Within LDA, h-BN (remark: doubtful) is found to have a hole effective mass (harmonic mean over directions) of 0.912 m₀.
Within MS2, orthorhombic MgGeN2 is found to have a hole effective mass (harmonic mean over directions) of 0.560 m₀.
ScPb2NbO6 (Pmm2) (-1.6% uniaxial strain along [010]) was studied in TPSS, where its hole effective mass (harmonic mean over directions) equals 0.536 m₀, its strain energy equals 2.187 meV atom⁻¹ and its uniaxial stress (tension positive) equals -2.926 GPa.
YLuO3 (P3m1) was studied in PBEsol, where its hole effective mass (harmonic mean over directions) equals 0.870 m₀.
Within PBEsol, rhombohedral KLi6BiO6 (R-3m, no. 166) is found to have a hole effective mass (harmonic mean over directions) of 1.685 m₀.
tetragonal SrCaGaTaO6 (I-4, no. 82) (+2.4% equibiaxial strain in (001)) was studied in PBEsol (remark: doubtful), where its hole effective mass (harmonic mean over directions) equals 2.028 m₀.
tetragonal HgBr (I4/mmm, no. 139) was studied in r²SCAN+D3(BJ), where its hole effective mass (harmonic mean over directions) equals 0.721 m₀.
In6P5As (Cm) (-2% uniaxial strain along [001]) was studied in PBEsol, where its hole effective mass (harmonic mean over directions) equals 0.085 m₀, its strain energy equals 2.985 meV atom⁻¹ and its uniaxial stress (tension positive) equals -1.709 GPa.
Within mBJ, CdIn2Se4 (P-42m) (+0.5% biaxial strain in the (001) plane) (remark: doubtful) is found to have a hole effective mass (harmonic mean over directions) of 0.569 m₀.
trigonal BaCd2P2 (P-3m1, no. 164) (-0.8% equibiaxial strain in (0001)) was studied in PBEsol, where its hole effective mass (harmonic mean over directions) equals 0.132 m₀.
rhombohedral ScAl5N6 (R3, no. 146) was studied in PBE (remark: doubtful), where its hole effective mass (harmonic mean over directions) equals 0.773 m₀.
Within PBE, GeSi4 (R3m) (-1.5% biaxial strain in the (0001) plane) is found to have a hole effective mass (harmonic mean over directions) of 0.198 m₀.
Within r2SCAN, tetragonal AlTaO4 (P-4m2, no. 115) is found to have a hole effective mass (harmonic mean over directions) of 1.033 m₀.
Within revPBE, monoclinic ordered Ga0.5Al1.5BAs3 (Cm, no. 8) (-1.5% equibiaxial strain in (001)) is found to have a hole effective mass (harmonic mean over directions) of 0.230 m₀.
A two-dimensional crystal of YI3 was studied in LDA, where its hole effective mass (harmonic mean over directions) equals 0.437 m₀.
orthorhombic ordered Sn0.5Ge0.5Se0.5Te0.5 (Pmn2_1, no. 31) (+1.5% equibiaxial strain in (010)) was studied in rev-vdW-DF2, where its hole effective mass (harmonic mean over directions) equals 0.241 m₀, its strain energy equals 2.882 meV atom⁻¹ and its average in-plane normal stress (+ tensile, − compressive) equals 1.139 GPa.
Within PBEsol, Ba3ZrTi2O9 (P4/mmm) (-2.4% biaxial strain in the (001) plane) is found to have a hole effective mass (harmonic mean over directions) of 1.270 m₀, a strain energy of 19.03 meV atom⁻¹ and an average in-plane normal stress (+ tensile, − compressive) of -9.751 GPa.
K2TaNbO6 (R3m) was studied in RPBE (remark: doubtful), where its hole effective mass (harmonic mean over directions) equals 1.717 m₀.
Sr4GeSeTe4 (R3m) was studied in PBEsol, where its hole effective mass (harmonic mean over directions) equals 0.494 m₀.
Within LDA+U, a sheet of CrCl3 is found to have a hole effective mass (harmonic mean over directions) of 2.487 m₀ and a maximum local spin moment of 2.909 μ_B.
hexagonal SiSb2O7 (P6_3/m, no. 176) was studied in PBE (remark: doubtful), where its hole effective mass (harmonic mean over directions) equals 3.530 m₀, its Poisson's ratio (Voigt–Reuss–Hill average) equals 0.336, its transverse elastic wave velocity in the polycrystal equals 2.076 km/s and its Debye temperature (elastic) equals 280.2 K.
Within LAK, a two-dimensional crystal of ordered GaSe0.75S0.25 (remark: doubtful) is found to have a hole effective mass (harmonic mean over directions) of 2.942 m₀.
cubic double perovskite Sr2MgWO6 (at a pressure of 2 GPa) was studied in PBE (remark: doubtful), where its hole effective mass (harmonic mean over directions) equals 1.385 m₀.
orthorhombic SrPbGeO4 (P2_12_12_1, no. 19) (+0.75% equibiaxial strain in (010)) was studied in PBE (remark: doubtful), where its hole effective mass (harmonic mean over directions) equals 1.978 m₀.